First-principles data

Within r2SCAN, the Ti-W-Al compound Ti₂WAl in P4/mmm, tetragonal is found to have a lattice constant a of 3.250 Å, a lattice constant c of 6.099 Å, a density of 7.903 g/cm³, a mean distance to the nearest neighbour of 2.736 Å and a shortest distance between two atoms of 2.714 Å.